crystal, space group, system, method, remark, result
rutile GeO2, P42/mnm, "Ni on Ge's site, net spin 0 μB at charge 0 and 1 μB at charge -1", DD-r²SCAN, "from an extrapolated curve; such barriers missed their lab check, and real ones can be far lower", "electron capture barrier Eb (classical, CCD, initial charge state q = 0) 1.41 eV"
Au atom inserted into amorphous HfSiO4, -, "charge +1, Fermi level at mid-gap, mean over cells' lowest sites", r²SCAN+rVV10 on r²SCAN geometries, not checked against measurements; a learned potential made the glass, solution energy relative to bulk Au 1.59 eV; solution energy relative to a free gold atom -2.23 eV
the aqueous cleavage of the Si-O bond of Si(OSiH3)(OH)2-OSiH3 (a cluster model of SiO2) by H3PO4, -, "1 further explicit water, etchant at 1 mol/L, an alternative to the lowest path found, associative path", LC-ωPBE-D3(BJ)/SMD//B3LYP-D4, this method missed its lab check; a structure keeps a stray imaginary mode, Δ‡G at 25 °C (greatest increase from the reactants or any preceding local minimum) 79.8 kJ mol⁻¹
Si2CN4, "Aea2, No. 41", "In_C, with chemical potentials relative to the elements of -0.23 eV for In and 0 eV for C", r²SCAN with HSE06 band edges + a polaron self-interaction correction, the host itself is unstable; the chemical potentials are unsure; not converged with the cell's size; not checked against measurements, defect formation energy of the 0 charge state for EF at the valence band edge 5.11 eV
amorphous indium gallium oxide with an atomic In:Ga ratio of 1:5, -, "O atom (bonded to 1 In and 2 Ga at 1.84 to 2.16 Å), defect-free, quenched sample 4", HSE06 on r²SCAN geometries, such values missed their lab check; a learned potential made the glass, ¹⁷O C_Q 6.14 MHz
wurtzite AlN, "P6_3mc, No. 186", "Ga_Al–V_N center, net spin 0 μB at charge +3 and 1 μB at charge +2", HSE06, such values missed their lab check, "relaxation energy in charge state +3, from the equilibrium geometry of charge state +2 1.07 eV; HR factor, q = +3, starting at the q = +2 geometry 32; 1D effective phonon energy ħΩ, charge +3, +3/+2 CCD 29 meV; relaxation energy in charge state +2, from the equilibrium geometry of charge state +3 1.19 eV; HR factor, q = +2, starting at the q = +3 geometry 33; 1D effective phonon energy ħΩ, charge +2, +3/+2 CCD 32 meV"
"F/NH-terminated a-Si3N4 (4.3 F/nm², 4.3 NH/nm²)", -, "etch step (*N)SiF3 + H(g) → *N• + SiHF3(g) (H• breaking the last Si-N back bond, from the Si side; once the site has reacted with 2 HF), at a site with one Si that starts bonded to F at 1.57, F at 1.58, F at 1.58 and N at 1.67 Å, whose 1.67 Å bond breaks, 1.16 nm² cell", RPBE//r²SCAN+rVV10, "r2SCAN+rVV10 missed its lab check on barriers; any barrier to the etchant's arrival is left out; its edge-sharing tetrahedra may be unusually reactive; no saddle was found; one patch of a glass that a learned potential made; one site of one small amorphous model; semilocal DFT tends to lower or remove radicals' barriers; the surface is metastable, as it has a lower form", intrinsic activation barrier (referenced to the adsorbed reactants) 0.17 eV; overall activation barrier including desorption (largest uphill energy difference from any state to a later one) 0.34 eV
a-In–Ga–Zn–O with cation ratio In:Ga:Zn = 1:3:2, -, "Zn atom (neighbours O at 2.02, 2.03, 2.03 and 2.17 Å; H at 1.83 Å; nearest metal Zn at 2.96 Å; 1.83 Å from the defect) at interstitial H (charge -1; as H on metal; nearest metals Zn at 1.8 Å, In at 2.0 Å, Zn at 2.6 Å, Ga at 2.8 Å and Ga at 2.9 Å)", LAK ΔSCF on r²SCAN geometries, "not checked against measurements; a learned potential made the glass; usually not the lowest form at this charge; without the cell's charged background, about 0.2 eV higher per unit of positive charge", Zn 2p XPS binding energy shift vs. the mean over Zn atoms in the defect-free film -0.04 eV